{"formula": "Ag3Sn", "sg": "Pmmn", "case": "(100) surface, 4.8 Å film", "xc": "revPBE", "DOS near EF (about ±0.2 eV) [states/eV per atom]": 0.464}
{"formula": "MoZrN2", "sg": "P-6m2", "xc": "GGA-PBE", "DOS near EF (about ±0.2 eV) [states/eV per atom]": 0.526, "GH [GPa]": 125.6, "VRH Young's modulus [GPa]": 327.7, "single-crystal elastic constant C11 [GPa]": 455.0, "single-crystal elastic constant C12 [GPa]": 180.4, "single-crystal elastic constant C13 [GPa]": 211.0}
{"formula": "Ag (silver)", "case": "(001)-oriented slab, thickness ~10 Å, Ni replacing the outermost Ag atoms", "xc": "GGA-PBE", "DOS near EF (about ±0.2 eV) [states/eV per atom]": 1.670, "spin polarization near the Fermi level [%]": -76.61, "maximum local spin moment [μ_B]": 0.532}
{"formula": "B20 nickel monosilicide (001) surface", "sg": "P213", "case": "9.0 Å thick film", "xc": "GGA-PBEsol", "DOS near EF (about ±0.2 eV) [states/eV per atom]": 0.336}
{"formula": "TiGeSb", "sg": "P4/nmm", "xc": "LDA", "DOS near EF (about ±0.2 eV) [states/eV per atom]": 0.434}
{"formula": "Sb (antimony)", "case": "(0001)-oriented slab, thickness ≈ 15 Å", "xc": "LDA (VWN)", "remark": "doubtful", "DOS near EF (about ±0.2 eV) [states/eV per atom]": 0.125}
{"formula": "CaN2", "sg": "I4/mmm", "case": "(100) surface, 7.1 Å film", "xc": "r²SCAN", "DOS near EF (about ±0.2 eV) [states/eV per atom]": 0.473}
{"formula": "Tl3Th", "case": "(111)-oriented slab, thickness ~11 Å, Y replacing the outermost Th atoms", "xc": "GGA-PBEsol", "remark": "doubtful", "DOS near EF (about ±0.2 eV) [states/eV per atom]": 0.711}
{"formula": "rock-salt vanadium carbide", "xc": "WC", "DOS near EF (about ±0.2 eV) [states/eV per atom]": 0.568, "average Fermi velocity [10⁵ m/s]": 4.649}
{"formula": "SnInAg (010) surface", "sg": "Amm2", "case": "5.2 Å thick film", "xc": "GGA-PBE", "DOS near EF (about ±0.2 eV) [states/eV per atom]": 0.497}
{"formula": "Zn4AgNi3", "sg": "Cmmm", "xc": "LDA", "DOS near EF (about ±0.2 eV) [states/eV per atom]": 0.386}
{"formula": "RuCuAl2", "sg": "Cmme", "case": "(110) surface, 4.3 Å film", "xc": "GGA-PBE", "DOS near EF (about ±0.2 eV) [states/eV per atom]": 0.509}
{"formula": "TiNiSi4", "sg": "R-3m", "case": "(11-20) surface, 3.6 Å film", "xc": "GGA-PBEsol", "DOS near EF (about ±0.2 eV) [states/eV per atom]": 0.493}
{"formula": "CoPtO2 delafossite (11-20) surface", "case": "5.6 Å thick film", "xc": "LDA", "DOS near EF (about ±0.2 eV) [states/eV per atom]": 0.818, "spin polarization near the Fermi level [%]": -34.71, "maximum local spin moment [μ_B]": 1.514}
{"formula": "InYN2", "sg": "P4/mmm", "xc": "WC", "remark": "doubtful", "DOS near EF (about ±0.2 eV) [states/eV per atom]": 0.028}
{"formula": "zirconium carbosulfide MAX phase (11-20) surface", "case": "8.5 Å thick film", "xc": "GGA-PBEsol", "DOS near EF (about ±0.2 eV) [states/eV per atom]": 0.471}
{"formula": "InBi", "case": "(100) film, about 10 Å thick, with Sb for the outermost Bi", "xc": "r²SCAN", "DOS near EF (about ±0.2 eV) [states/eV per atom]": 0.293}
{"formula": "AlNiLaSb (100) surface", "sg": "Pmn21", "case": "6.3 Å thick film", "xc": "GGA-PBE", "DOS near EF (about ±0.2 eV) [states/eV per atom]": 0.712}
{"formula": "GaBi (gallium bismuthide)", "sg": "P4/nmm", "case": "(100) surface plane, 4.7 Å thick film", "xc": "GGA-PBEsol", "DOS near EF (about ±0.2 eV) [states/eV per atom]": 0.294}
{"formula": "YCo2B2", "sg": "I4/mmm", "case": "(101) surface, 13.3 Å film", "xc": "GGA-PBE", "DOS near EF (about ±0.2 eV) [states/eV per atom]": 0.469}
{"formula": "Hf3ZrN4", "sg": "C2/m", "case": "(010) surface, 4.8 Å film", "xc": "GGA-PBEsol", "DOS near EF (about ±0.2 eV) [states/eV per atom]": 0.627}
{"formula": "FeB-type titanium monosilicide (001) surface", "sg": "Pnma", "case": "9.9 Å thick film", "xc": "GGA-PBE", "DOS near EF (about ±0.2 eV) [states/eV per atom]": 0.822}
{"formula": "ZrHfS2Te2", "sg": "Pm", "case": "two-dimensional (2D) nanosheet, 2 layers thick", "xc": "PBE+D3(BJ)", "DOS near EF (about ±0.2 eV) [states/eV per atom]": 0.207}
{"formula": "Mo (molybdenum)", "case": "(001)-oriented slab, thickness ≈ 11 Å", "xc": "LDA", "DOS near EF (about ±0.2 eV) [states/eV per atom]": 0.957}
{"formula": "face-centered cubic gold (111) surface", "case": "14.1 Å thick film", "xc": "GGA-PBE", "DOS near EF (about ±0.2 eV) [states/eV per atom]": 0.248}
{"formula": "NbZrCN (11-20) surface", "sg": "R3m", "case": "6.4 Å thick film", "xc": "GGA-PBEsol", "DOS near EF (about ±0.2 eV) [states/eV per atom]": 0.408}
{"formula": "ZrP2", "sg": "Pnma", "case": "(010) surface, 3.5 Å film", "xc": "optB88-vdW", "DOS near EF (about ±0.2 eV) [states/eV per atom]": 0.395}
{"formula": "Cu5In3O4 (100) surface", "sg": "P2", "case": "9.0 Å thick film", "xc": "PW91", "DOS near EF (about ±0.2 eV) [states/eV per atom]": 0.072}
{"formula": "Ti4ZrN5 (001) surface", "sg": "Immm", "case": "15.2 Å thick film", "xc": "GGA-PBEsol", "DOS near EF (about ±0.2 eV) [states/eV per atom]": 0.453}
{"formula": "ScCu3", "sg": "I4/mmm", "case": "(100) surface, 7.9 Å film", "xc": "GGA-PBE", "DOS near EF (about ±0.2 eV) [states/eV per atom]": 0.619}
{"formula": "Al2CoRu (110) surface", "sg": "P4/mmm", "case": "6.2 Å thick film", "xc": "GGA-PBE", "DOS near EF (about ±0.2 eV) [states/eV per atom]": 1.066}
{"formula": "HfTaSe4", "sg": "P2/m", "case": "two-dimensional (2D) nanosheet, 2 layers thick", "xc": "PBE+D3(BJ)", "DOS near EF (about ±0.2 eV) [states/eV per atom]": 0.359}